Simulation summary

When a Zn atom (neighbours O at 1.96, 1.97 and 2.10 Å; nearest metal In at 2.96 Å; 5.23 Å from the defect) at an O vacancy holding one H (charge 0; as H on metal; the missing O was bonded to 2 In and 2 Zn; nearest metals In at 2.0 Å, Zn at 2.1 Å, Zn at 2.3 Å, In at 2.6 Å and Zn at 2.7 Å) in amorphous In-Zn mixed oxide with a molar In-to-Zn ratio of 1:3 is calculated with HSE06 on r²SCAN geometries (remark: a learned potential made the glass; it may ionize in a larger cell; this form is never the stable one in HSE06), the local s spin magnetization inside the PAW sphere is 0.052 electrons, the l = 1 projected spin population in the atom's PAW augmentation sphere is 0.034 electrons and the d contribution to the atomic spin moment inside the PAW sphere is 0.009 electrons.
When substitutional Y on the Al site neighboring substitutional Mg on the Al site ($\mathrm{Y_{Al}}$–$\mathrm{Mg_{Al}}$) in alpha-Al$_2$O$_3$ (charge 0, spin 1/2, about C1 symmetry, nucleus: O with 4 Al at 1.86 to 1.99 Å, 2.55 Å from the atom with the most spin) is calculated with hybrid DFT (HSE06), the local p-channel spin population (PAW-sphere projection) is 0.041 electrons.
We ran optB88-vdW on rev-vdW-DF2 geometries on an ordered monolayer of the alcohol C4H10O (R-OH → RO* + ½ H2, R = butyl) on pristine Ir(111) (3.93 molecules per nm², 1 per cell) (remark: not checked against measurements; a thicker slab probably binds a little more strongly) and found that its monolayer formation energy per molecule from the uncoated substrate and the vapor (negative values favorable) is -0.44 eV.
We ran optB88-vdW//rev-vdW-DF2 on the reaction CH3CH2OH* → CH3CHOH* + H* on Mo(110) precovered with 1.7 C6H6 per nm² (1.75 nm² cell) (remark: not checked against measurements) and found that its reaction energy for separately adsorbed reactants and products is -0.27 eV.
We ran HSE06 ΔSCF on r²SCAN+rVV10 geometries on a C atom (bonded to 3 H and N; one of 8 alike) of intact adsorbed Hf(NMe2)4 on bare (0001) β-Si$_3$N$_4$ (coverage 0.67 per nm²) (remark: not checked against measurements; the surface is metastable, as it has a lower form; partly dissociated, with a bond stretched by over 18%) and found that its core-level C 1s binding-energy shift relative to C bonded to 3 H and N in gaseous Hf(NMe2)4, a mean over 8 such atoms is 0.29 eV.
We ran DFT (PBEsol) on sphalerite-structure GaN:(Sr,Si) with 8.33 at.% Sr and 8.33 at.% Si relative to all cations (stress-free, one quasi-random Ga40Sr4Si4N48 cell) (remark: not checked against measurements) and found that its energy above the wurtzite phase is -5.0 meV per formula unit.
We ran RPBE on r²SCAN geometries on Co migration by the vacancy mechanism in OsAl (Pm-3m) (on Al's site, paired with a vacancy of Al) (remark: not checked against measurements; an upper bound; activation energies built on it missed their lab check) and found that its 3D migration barrier is 3.76 eV and its E$_{saddle}$,max (solute hops) − E$_{min}$ (solute–vacancy pair) is 1.76 eV.
When the reaction Ru(tmm)(CO)3* → Ru(CO)3* + tmm* on Al-terminated RuAl(100) precovered with 16.1 H per nm² (1.61 nm² cell, tmm: trimethylenemethane) is calculated with harmonic transition-state theory on r²SCAN+rVV10//rev-vdW-DF2 (remark: the same calculation in rev-vdW-DF2 missed its lab check on clean surfaces' barriers; DFT didn't follow the whole path; may be too fast, as any rise to the separated fragments isn't counted), the log10 of the forward rate coefficient in s⁻¹ at 200 °C is 6.3, the log10 of the forward rate coefficient in s⁻¹ at 300 °C is 7.4, the log10 of the forward rate coefficient in s⁻¹ at 400 °C is 8.2 and the log10(reaction probability per collision from the gas) at 300 °C, site blocking by the layer ignored is 0.0.
We ran r²SCAN+rVV10 on the etch step (*Si)SiF3 + HF(g) + HF(g) → *SiH + HF(g) + SiF4(g) (HF breaking the last Si-Si back bond, with a second HF as the proton's relay; once the site has reacted with 2 HF) on H-terminated Si(111) with one H per top-layer Si atom (1.15 nm² cell) (remark: the relay never takes the proton) and found that its change in zero-point energy from the adsorbed state to the transition state is -0.15 eV and its zero-point vibrational energy correction to the TS energy, with separated reactants as the zero of energy is 0.00 eV.
We ran HSE06 on r²SCAN geometries on an O atom (bonded to 2 In and 1 Ga; 2.70 Å from the defect) at an O vacancy holding two H (charge 0; as two H on metals; the missing O was bonded to 2 In and 2 Ga; nearest metals Ga at 2.0 Å, Ga at 2.0 Å, In at 2.6 Å, In at 2.6 Å and Ga at 3.5 Å) in amorphous In-Ga mixed oxide with a molar In-to-Ga ratio of 2:1 (remark: such values missed their lab check; a learned potential made the glass) and found that its ¹⁷O NMR quadrupolar coupling parameter C_Q is 4.90 MHz.
We ran LAK on r²SCAN geometries on Cd-substituted InSb (F-43m, 1.56% Cd occupancy on the In site, 2.3×10²⁰ cm⁻³) (periodic array of neutral dopants, at the undoped r2SCAN+rVV10 lattice, no spin-orbit coupling) (remark: the same calculation in HSE06 missed its lab check) and found that its optical band gap widening of the undoped host with the same number of holes in the rigid-band model is 0.270 eV, its optical effective mass m*$_{opt}$ (undoped host, rigid bands, same hole concentration) is 0.371 mₑ and its unscreened plasma energy of the undoped host in the rigid-band approximation at the same hole concentration is 0.916 eV.
We ran DFT (r2SCAN) on an O atom (bonded to 2 In and 1 Ga; 2.17 Å from the defect) at interstitial H (charge +1; as a hydroxyl; nearest metals Ga at 2.4 Å, Ga at 2.5 Å, In at 3.0 Å, Ga at 3.2 Å and Ga at 3.3 Å) in amorphous In-Ga mixed oxide with a molar In-to-Ga ratio of 1:2 (remark: not checked against measurements; a learned potential made the glass; includes a lasting rearrangement of the glass; without the cell's charged background, about 0.2 eV higher per unit of positive charge; with the core hole its sign may differ) and found that its ΔE$_B$(O 1s, initial state) with respect to the pristine-film O average is 0.18 eV and its initial-state oxygen 1s core-electron binding energy minus that of the same atom without the defect is 0.33 eV.
When a Si vacancy near the interface of Si2N2O on Si(001) (5.2 Å into the Si from interface 1, at a site bonded to 4 Si) is calculated with hybrid DFT (HSE06) (remark: one site in one model; shallow levels aren't counted; a nearby site is lower; a lower state of another sort isn't counted), the equilibrium trap charge state with E$_F$ at E$_v$ of Si is 0.00 e and the charge state of lowest formation energy at the Si conduction band minimum is -1 e.
When Co migration by the vacancy mechanism in IrSi (Pnma) (on Si's site, paired with a vacancy of Si, axes b < a < c) is calculated with PBEsol on r²SCAN geometries (remark: not checked against measurements; an upper bound; activation energies built on it missed their lab check), the migration energy along [010] is 0.61 eV, the upper-bound activation energy for migration in three dimensions is 1.70 eV and the E$_{saddle}$,max (solute hops) − E$_{min}$ (solute–vacancy pair) is 0.33 eV.
When the wet-etch step in which water, with the help of NH$_3$(aq), cleaves the B-O bond of BF$_2$-OSi(OH)$_3$ (model cluster for borosilicate glass) (3 further explicit waters, etchant at 1 mol/L, associative path) is calculated with ωB97M-V/SMD//B3LYP-D4 (remark: this method missed its lab check; no saddle was found, so a constrained structure stands in for it), the TS1 electronic energy relative to infinitely separated reactants (B-O bond forming, 2 H transfers) is -59.7 kJ mol⁻¹ and the ΔE(TS3, B–O cleavage) relative to isolated reactants is -64.5 kJ mol⁻¹.
When substitutional Y on the Zr site neighboring substitutional N on the O site ($\mathrm{Y_{Zr}}$–$\mathrm{N_{O}}$) in hafnium zirconium oxide (HfZrO$_4$) (Pc) (polar orthorhombic phase, Hf and Zr in alternate (001) planes, charge +3, spin 1/2, on the O site with 1 Hf and 2 Zr at a mean 2.11 Å, about C1 symmetry, nucleus: O with 1 N at 1.35 Å, 1 Zr at 2.24 Å, 1 Hf at 2.30 Å and 1 Y at 2.45 Å, 1.35 Å from the atom with the most spin) is calculated with DD-PBE0 on HSE06 geometries, the ¹⁷O A$_{iso}$ is -15.4 MHz, the electron–nuclear dipolar coupling constant T for ¹⁷O (A∥ = A$_{iso}$ + 2T) is -24.4 MHz, the nuclear quadrupole coupling constant of ¹⁷O is -12.2 MHz and the site spin magnetisation (Voronoi-cell integration) is 0.131 electrons.
When a free-standing (001)-cut membrane of rutile-structured TiO$_2$ (P42/mnm) comprising 10 cationic layers (2×2 cell, with 4 × (O replaced by 2 F) on each face per 84 Å² cell) is calculated with r²SCAN+rVV10 (remark: not checked against measurements), the average bond length of surface F bonded to 1 cation is 1.76 Å, the ⟨q$_{Bader}$⟩ for surface F coordinated by 1 cation is -0.60 e, the ⟨M–F⟩ bond length of 2-coordinated surface F atoms is 1.98 Å, the average Bader charge of 2-fold coordinated surface F is -0.73 e, the ⟨M–O⟩ bond length of 2-coordinated surface O atoms is 1.81 Å and the average Bader charge of 2-fold coordinated surface O is -1.05 e.
We ran LC-ωPBE-D3(BJ)/SMD//B3LYP-D4 on the aqueous cleavage of the Sn-O bond of Sn(CH3)(OH)2-OSn(OH)2CH3 (a cluster model of a tin-oxo resist) by H3PO4 (3 further explicit waters, etchant at 1 mol/L, a path on which the metal first binds the new group) (remark: this method missed its lab check; no saddle was found, so a constrained structure stands in for it; includes the metal's uptake of water; the metal may hold too few waters; forms with a further bridge, which can be much lower, were left out) and found that its Gibbs free energy of TS2 (Sn–O bond cleavage) relative to the separated reactants at 25 °C is -28.1 kJ mol⁻¹.
We ran PBEsol on HSE06 geometries on substitutional Ta on the Hf site neighboring substitutional Sr on the Hf site ($\mathrm{Ta_{Hf}}$–$\mathrm{Sr_{Hf}}$) in ferroelectric orthorhombic HfO$_2$ (charge -2, spin 1/2, about C1 symmetry, nucleus: Hf with 7 O at 2.04 to 2.26 Å, 3.46 Å from the atom with the most spin) (remark: hardly checked against measurements for such a metal; the electron may be partly the host's own; the isotropic part lacks core polarization) and found that its Hf-177 isotropic HFCC is 7.81 MHz and its dipolar ¹⁷⁷Hf hyperfine coupling constant T (A∥ = a$_{iso}$ + 2T) is 0.37 MHz.
When zirconium at the coincidence-lattice interface of ruthenium (0001) with the nitrogen-terminated (111) face of TiN (one solute atom per 1.01 nm², matched at 16:13 surface cells, rotated by 13.9°, TiN strained by 0.3% and 0.3%) is calculated with DFT (PBEsol) (remark: the same calculation in r2SCAN missed its lab check; an idealized interface, with no sites tried inside the TiN), the Rice-Wang change in cleavage work per impurity atom (negative when embrittling), impurity left on the Ru side of the cleaved interface is 1.27 eV.
We ran HSE06 on r²SCAN geometries on an In atom (with a share of the trapped electrons; neighbours O at 2.09, 2.13, 2.15 and 2.62 Å; nearest metal In at 2.88 Å; 3.48 Å from the defect) at interstitial H (charge -1; as a hydroxyl; nearest metals Ga at 2.5 Å, In at 2.6 Å, In at 2.7 Å, In at 3.0 Å and In at 3.2 Å) in amorphous indium gallium zinc oxide with an atomic ratio of In:Ga:Zn = 2:3:1 (remark: such values missed their lab check, which had only other elements; a learned potential made the glass; it may ionize in a larger cell; metals trap two of the electrons, and in HSE06 such forms are almost never as stable as charge +1; the sign means little, as η is near 1) and found that its QCC C_Q for In-115 is -299 MHz and its electric-field-gradient (EFG) asymmetry η is 0.95.
When the surface reaction Rh(cyclo[C(CHCH$_3$)CHCHCHCH])(chd)(ads) → Rh(chd)(ads) + cyclo[C(CHCH$_3$)CHCHCHCH](ads) on Rh(100) (chd: 1,3-cyclohexadiene) is calculated with harmonic transition-state theory on r²SCAN+rVV10//rev-vdW-DF2 (remark: the same calculation in rev-vdW-DF2 missed its lab check on barriers; the barrier may be far too high, as the path may not begin at the reactant's lowest pose; the path may not begin at the reactant's pose; DFT didn't follow the whole path), the common logarithm of the rate constant of the back reaction in s⁻¹ per site, at 300 °C and unit coverages is 7.0.
When a Zr atom (in C6H18N3Zr; bonded to 3 N, and to F and O of the surface) of reacted Zr(NMe2)4 (split into C6H18FN3Zr (with F from the slab, on O and Si) and C2H6N (on Si)) on α-cristobalite SiO$_2$(101) slab with a surface F density of 4.9 atoms/nm² (coverage 0.61 per nm²) is calculated with PBEsol ΔSCF on r²SCAN+rVV10 geometries (remark: its lab check passed, but had no case like this; its calibration, in a metal, may not carry over; other products may be lower; less sure for a transition metal in a compound), the E$_B$(Zr 3d5/2) (adsorbate-free surface E$_{vac}$ = 0, calibrated to one experimental line) is 187.14 eV.
We ran LDA on r²SCAN+rVV10 geometries on an MFM capacitor at 0 V (ferroelectric: Pca21 Hf$_{0.5}$Zr$_{0.5}$O$_2$ (111), both electrodes: Pt (111)) (6 cation planes thick, ordered alloy, fcc Pt strained to fit the film, abrupt single-domain model, polarization counted from cubic fluorite, with Y in place of all the outermost cations and 1/2 O removed for each outermost cation at its top interface, polarized away from the top interface) (remark: not checked against measurements; an electrode reconstructed in the reference capacitor) and found that its electron barrier shift ΔΦ$_e$ at the upper interface (nonstoichiometric minus stoichiometric) is 0.92 eV.
When the Si adatom on the Si-terminated (101) surface of C11b MoSi$_2$ (ideal cut, lowest-energy termination) is calculated with DFT (PBEsol) (remark: the same calculation in r2SCAN missed its lab check on pure metals' adatoms; this ideal face wouldn't be stable in equilibrium), the migration barrier along [010] is 0.42 eV and the energy barrier to migration at right angles to [010] is 0.62 eV.
We ran rev-vdW-DF2 with spin-orbit coupling on In$_2$SeTe (GaSe structure) bilayer, AbbA CbbC, layers ordered Se-In-In-Te then Te-In-In-Se going up (sites lettered from the bottom, anions in capitals) (remark: not checked against measurements) and found that its valence-band maximum (VBM) at Γ vs. vacuum above the slab is -5.477 eV, its VBM weight on layer 1 from the bottom is 50 %, its VBM weight on layer 2 from the bottom is 50 %, its vacuum-aligned CBM at the Gamma point (top-side vacuum reference) is -4.918 eV, its fraction of the CBM probability density in layer 1 from the bottom is 50 % and its fraction of the CBM probability density in layer 2 from the bottom is 50 %.
We ran r²SCAN ΔSCF on a Ga atom (neighbours O at 1.75, 1.77 and 1.78 Å; nearest metal Ga at 3.07 Å; 2.72 Å from the defect) at an O vacancy (charge +2; the missing O was bonded to 1 Ga and 2 Zn; nearest metals Zn at 2.2 Å, Ga at 2.7 Å, Zn at 2.8 Å, Zn at 3.0 Å and Ga at 3.5 Å) in melt-quenched amorphous InGaZnO$_4$ (quench rate 3 K/ps) (remark: not checked against measurements; a learned potential made the glass; includes a lasting rearrangement of the glass; without the cell's charged background, about 0.2 eV higher per unit of positive charge) and found that its Ga 2p chemical shift in binding energy, referenced to the average of all Ga sites in the defect-free film is 1.05 eV.
When SiH$_3$N(CH$_3$)$_2$ on Co/Si-terminated CoSi(100) with 0.6 iPr-dad nm⁻² preadsorbed (1.56 nm² cell, iPr-dad: 1,4-diisopropyl-1,4-diazabutadiene) is calculated with rev-vdW-DF2 (remark: it may split as it lands), the shortest N-Si distance (adsorbate N, surface Si) is 1.99 Å, the shortest Si-Co distance (adsorbate Si, surface Co) is 2.21 Å, the shortest bond from adsorbate Si to surface Si is 2.74 Å, the shortest H-Co distance (adsorbate H, surface Co) is 1.52 Å, the d_C–N of the adsorbed species is 1.48 Å and the d_N–Si of the adsorbed species is 1.89 Å.
We ran harmonic transition-state theory on r²SCAN+rVV10//rev-vdW-DF2 on N loss from adsorbed MoN(PF$_3$) to give Mo(PF$_3$)* and N* on β-Mo$_2$N(001) with Mo/N termination (remark: the same calculation in rev-vdW-DF2 missed its lab check on barriers) and found that its common logarithm of the rate constant of the back reaction in s⁻¹ per site, at 300 °C and unit coverages is 5.4.
We ran optB86b-vdW on r²SCAN geometries on vacancy-assisted Mn migration in intermetallic Ru$_2$Al$_3$ (I4/mmm) (on Al's site, paired with a vacancy of Al) (remark: not checked against measurements; an upper bound; activation energies built on it missed their lab check) and found that its migration energy in the (001) plane is 0.77 eV, its upper-bound activation energy for migration in three dimensions is 3.18 eV and its E$_{saddle}$,max (solute hops) − E$_{min}$ (solute–vacancy pair) is 0.55 eV.
When a N interstitial defect ($\mathrm{N_{i}}$) in cubic diamond (C) (net spin 1 μB at charge 0 and 0 μB at charge -1) is calculated with HISS (remark: such values missed their lab check), the FWHM at 0 K of the luminescence from electron capture by a centre of charge 0 is 0.18 eV and the FWHM at 0 K of the luminescence from hole capture by a centre of charge -1 is 0.18 eV.
We ran r²SCAN+rVV10 on a neutral B atom on Al's site in H-covered AlN(0001) (H on three top atoms in four, 1.00 nm² cell) and found that its mean length of the B atom's bonds to the host (in the top atomic layer (a covered site)) is 1.68 Å, its mean host–B bond length for substitutional B at a threefold site in the top atomic layer is 1.53 Å, its bond length averaged over all bonds from a third-atomic-layer B atom to the host lattice is 1.67 Å and its mean length of the B atom's bonds to the host in the fifth atomic layer is 1.68 Å.